First-principles data

TiC deposited on GaP(110) by r²SCAN with HSE06 band edges (remark: this method failed a lab check: a barrier's change between two contacts on one III–V crystal; this method failed a lab check: a barrier's change between two nitrides or other such compounds on Si or Ge) => n-type Schottky barrier 0.918 eV, p-type Schottky barrier 1.32 eV
Ni(111)/InTaO4(010) by r²SCAN+rVV10 with HSE06 band edges => n-type Schottky barrier 1.88 eV
SnSe(010) [Cmcm] contacted by TaNi2(001) [I4/mmm] by r²SCAN+rVV10 with HSE06 band edges (remark: this method failed a lab check: a barrier's change between two metals on one substrate) => n-type Schottky barrier 0.0164 eV, p-type Schottky barrier 0.473 eV
As2Te3(201) [C2/m] contacted by NiAs(10-11) [P63/mmc], coincidence cell 2 by r²SCAN+rVV10 with HSE06 band edges (remark: this method failed a lab check: a barrier's change between two metals on one substrate) => n-type Schottky barrier 0.258 eV, p-type Schottky barrier 0.407 eV
Fm-3m Au(110) on Fm-3m Cs2PtCl6(110) by r²SCAN+rVV10 with HSE06 band edges (remark: this method failed a lab check: a barrier's change between two metals on one substrate) => n-type Schottky barrier 0.552 eV, p-type Schottky barrier 2.60 eV
Ni(111)/ZnTiO3(0001) by r²SCAN+rVV10 with HSE06 band edges => n-type Schottky barrier 2.03 eV
SiC(111)B [F-43m] contacted by NbSb2(001) [C2/m], coincidence cell 2 by r²SCAN+rVV10 with HSE06 band edges (remark: this method failed a lab check: a barrier's change between two metals on one substrate) => n-type Schottky barrier 0.586 eV, p-type Schottky barrier 1.64 eV
BaS(100) [Fm-3m] contacted by Mo3Ge(100) [Pm-3n] by r²SCAN+rVV10 with HSE06 band edges (remark: this method failed a lab check: a barrier's change between two metals on one substrate) => n-type Schottky barrier 0.339 eV, p-type Schottky barrier 2.73 eV
1L SnS/Sb(01-12) interface by r²SCAN+rVV10 with HSE06 band edges (remark: this method failed a lab check: a barrier's change between two contacts, against spectra) => n-type Schottky barrier 1.03 eV, p-type Schottky barrier 1.11 eV
BaMg2P2(0001) [P-3m1] contacted by NbN(100) [Fm-3m] by r²SCAN+rVV10 with HSE06 band edges (remark: this method failed a lab check: a barrier's change between two metals on one substrate) => n-type Schottky barrier 0.112 eV, p-type Schottky barrier 1.64 eV
TiSi deposited on CdZnTe2(110) by r²SCAN with HSE06 band edges (remark: this method failed a lab check: a barrier's change between two contacts on one III–V crystal; this method failed a lab check: a barrier's change between two nitrides or other such compounds on Si or Ge) => n-type Schottky barrier 0.388 eV, p-type Schottky barrier 1.09 eV
Ho on AlAs(001) by r²SCAN with HSE06 band edges (remark: this method failed a lab check: a barrier's change between two contacts on one III–V crystal; this method failed a lab check: a barrier's change between two nitrides or other such compounds on Si or Ge; 4f levels left out) => n-type Schottky barrier 0.436 eV, p-type Schottky barrier 1.56 eV